First-principles data

| Compound | Space group | System | Functional | Remark | Result |
|---|---|---|---|---|---|
| ZrZn$_{22}$ | Fd$\bar{3}$m | - | r2SCAN+rVV10//rev-vdW-DF2 | not checked against measurements | G$_{f}$ at 200 °C (harmonic phonon calculation) -0.079 eV per atom; G$_{f}$ at 300 °C (harmonic phonon calculation) -0.078 eV per atom; G$_{f}$ at 400 °C (harmonic phonon calculation) -0.078 eV per atom |
| baddeleyite-type hafnium oxide | - | fluorine incorporated on the oxygen sublattice, threefold O site, charge -1, no free-carrier scattering, 1e20 defects/cm³, 300 K, relaxation-time approximation | PBEsol (partly with r2SCAN force constants) + T-matrix and Boltzmann transport | the same calculation in r2SCAN missed its lab check on dopants that give free carriers; the defect's scattering is probably a little low; the change in the bonds probably reaches beyond the atoms calculated; the host's anharmonic force constants fit less well than usual; sensitive to a small gap between the defect's levels | phonon frequency at 50% cumulative lattice thermal conductivity 2.1 THz; Λ$_{ph}$ at 50% cumulative κ$_{ph}$ 40 nm |
| L21 Rh$_{2}$CuSn | - | r2SCAN structure | r2SCAN + Boltzmann transport with a constant mean free path | this method missed its lab check | Hall carrier concentration n$_{H}$ at 295 K (from the magnitude of the mean R$_{H}$) 1.47 ×10²² cm⁻³; carrier Hall mobility normalised to a mean free path of 1 nm at 295 K 3.16 cm²/(V s) |
| surface reaction SiCl$_{2}$OC(CH$_{3}$)(CHC(CH$_{3}$)(O))(ads) → SiClOC(CH$_{3}$)(CHC(CH$_{3}$)(O))(ads) + Cl(ads) on CsCl-type RuSi(110) with Ru/Si termination | - | - | r2SCAN+rVV10//rev-vdW-DF2 | not checked against measurements | surface reaction energy ΔE, each adsorbate in its own cell 0.64 eV |
| SiO$_{2}$ on the {0001} faces of 4H-SiC | - | C atom (bonded to 1 C at 1.73 Å and 4 Si at 1.88 to 1.92 Å; 2.7 Å from the defect's centre; 1.4 Å into the 4H-SiC from the interface at the Si face (0001) of 4H-SiC) at interstitial H (charge +1; 0.6 Å into the amorphous SiO2 from the interface at the Si face (0001) of 4H-SiC) in a stack | PBEsol ΔSCF on HSE06 geometries | atoms' shifts narrowly missed their lab check; one small model of the interface | C 1s core-level shift relative to the mean binding energy inside defect-free 4H-SiC 1.47 eV; initial-state contribution to the C 1s core-level shift relative to the mean line position inside defect-free 4H-SiC 1.47 eV; C 1s final-state shift with respect to the mean line in the interior of pristine 4H-SiC 0.00 eV |
| diamond-cubic germanium | Fd$\bar{3}$m | substitutional gold impurity | DD-RSH-CAM | a charge may not be stable; a further charge may be stable; this method missed its lab check | highest stable charge state 1 e |
| the gas-phase dissociation WCl3(OH) → WCl2(OH) + Cl | - | - | r2SCAN-D4//ωB97X-D3(BJ) | not checked against measurements | D_0 3.91 eV |
| Si(100)-(2×1), with one H on each dimer atom | - | reaction PH2(tBu) → PH2* + tBu* (opening one of the surface's Si-Si bonds; PH2(tBu) = (tert-butyl)phosphine), 1.18 nm² cell, gas at 10 Pa | transition-state theory on HSE06-D3(BJ)//r2SCAN+rVV10 | r2SCAN+rVV10 missed its lab check on sticking probabilities; with estimated vibrations | log10 of the net rate per site in s⁻¹ at 150 °C, for this reaction in the absence of competing ones -20.7; log10 of the net rate per site in s⁻¹ at 250 °C, for this reaction in the absence of competing ones -16.7; log10 of the net rate per site in s⁻¹ at 350 °C, for this reaction in the absence of competing ones -14.0; log10 of the net rate per site in s⁻¹ at 450 °C, for this reaction in the absence of competing ones -12.1 |
| ZrO$_{2}$:(Ca,Mo) in the polar Pca2₁ phase, on 3.12% and 3.12% of cation sites respectively | - | stress-free, one quasi-random Zr30CaMoO64 cell, single domain, axis 1 the long one and 3 along the polarization as counted from fluorite | DFT (r2SCAN) | not checked against measurements | C$_{44}$ 81 GPa; C$_{55}$ 72 GPa; C$_{66}$ 112 GPa |
| layered hexagonal (held flat) Al0.67Sc0.33N with Ga on 16.7% of the cation sites | - | clamped to the wurtzite phase's (0001) plane at +3% biaxial strain, one quasi-random Al24Sc16Ga8N48 cell | DFT-PBEsol | not checked against measurements | lattice parameter a 3.372 angstrom; c 4.414 angstrom |
| intermediate in the aqueous cleavage of the Si-N bond of Si(OH)2-NH in the ring Si(OH)2NH(SiH2NH) (a cluster model of silicon nitride) by F⁻ | - | 3 further explicit waters, etchant at 1 mol/L, associative path; at this point: adduct | ωB97M-V/SMD//B3LYP-D4 | - | Si-N WBO (bond to leaving group) 0.53; IAO partial charge of the central Si 1.82 e; leaving N atom charge (IAO) -1.19 e; Wiberg bond index (WBI) for the new Si-F bond 0.48 |
| MgNi$_{3}$B$_{2}$ | P6$_{4}$22 | r2SCAN structure | LAK + Boltzmann transport with a constant mean free path | the same calculation in r2SCAN missed its lab check; so anisotropic that a polycrystal's value can lie far from the mean | Hall carrier concentration n$_{H}$ at 295 K (from the magnitude of the mean R$_{H}$) 0.575 ×10²² cm⁻³; carrier Hall mobility normalised to a mean free path of 1 nm at 295 K 2.57 cm²/(V s) |